Calculated properties

Calculations on β-Al2TiO5 (+1.2% uniaxial strain along [010]) with r²SCAN yield a first-shell O bond distance (max.) of 2.144 Å and an average strain perpendicular to the loading direction of -0.268 %.